DFT results

SnSi2GeO8 (Pm, No. 6) by PBE → bulk modulus 224 GPa
Ba3SnO5 (I4/mcm, No. 140) by MACE-MPA-0+D3(BJ) (machine-learned potential) → bulk modulus 66 GPa
SnSi3Ge4 (P-43m) by PET-OMat-S (machine-learned potential) → bulk modulus 63 GPa
La3Pt3InGa2 (Amm2) by PET-MAD-S 1.6 (machine-learned potential) → bulk modulus 80 GPa
Zr4C3N (Pm-3m, No. 221) by r2SCAN → bulk modulus 241 GPa
Al3GaSb4 (P-43m, No. 215) by PBE+D3 → bulk modulus 53 GPa
CeAgCuGe2 (I-4m2, No. 119) by MACE-MPA-0 (machine-learned potential) → bulk modulus 86 GPa
Zr2NbMoC4 (C2/m, No. 12) by MACE-MPA-0 (machine-learned potential) → bulk modulus 313 GPa
InAlO3 (R3c, No. 161) by MACE-MPA-0+D3(BJ) (machine-learned potential) → bulk modulus 173 GPa
LaRu3SiGe (P63/mmc, No. 194) by PET-OMAD-S (machine-learned potential) → bulk modulus 171 GPa
Al2Ga2MgZnO8 (Imm2, No. 44) by PBEsol → bulk modulus 188 GPa
ZrSnGeSiO8 (I-4, No. 82) by rigid-ion Morse (force field) → bulk modulus 217 GPa
Co6MoSi6 (P6/mmm, No. 191) by PET-OMat-S (machine-learned potential) → bulk modulus 214 GPa
CsRbSnCl6 (F-43m) by MACE-MPA-0 (machine-learned potential) → bulk modulus 8 GPa
TiMoW2Fe8 (P3m1, No. 156) by EAM (force field) → bulk modulus 218 GPa
Co4AgPd3 (R-3m, No. 166) by MACE-MPA-0 (machine-learned potential) → bulk modulus 163 GPa